Computed values

At the level of a mean-field microkinetic model on rev-vdW-DF2 (worse than guessing on published processes), thermal ALD of MoSi2 on Mo/Si-terminated tetragonal MoSi2(110) from MoH2Cp2, then SiCl4, then H2 (doses: 10 Pa for 2 s then 100 Pa for 10 s then 100 Pa for 10 s, with 5 s purges) (remark: this model missed its lab check; the precursor already loosens a ligand as it lands; the model has no sink for the precursor's carbon, so any that stays limits growth; some by-products' volatility is assumed; no growth of MoSi2, with solid C favoured; that may be false, as this functional puts deposition too far uphill) shows a net GPC (Mo, 100 °C) of 0.00 atoms/nm², a net GPC (Si, 100 °C) of -0.013 atoms/nm², a net GPC (Mo, 200 °C) of 0.00 atoms/nm², a net GPC (Si, 200 °C) of 0.00 atoms/nm², a net GPC (Mo, 300 °C) of 0.00 atoms/nm² and a net GPC (Si, 300 °C) of 0.00 atoms/nm².
According to a mean-field microkinetic model on optB88-vdW//rev-vdW-DF2 (worse than guessing on published processes), thermal (plasma-free) ALD of Mo on Mo(111), MoO2Cl2 + O2 chemistry (doses: 10 Pa for 2 s then 100 Pa for 10 s, with 5 s purges) (remark: this model missed its lab check; a real surface may go on oxidising; saturation is unsure, as dense layers rebuild the surface; no growth of Mo, with solid MoO2 favoured; that may be false, as this functional puts deposition too far uphill) has a net GPC (Mo, 400 °C) of -0.0092 atoms/nm².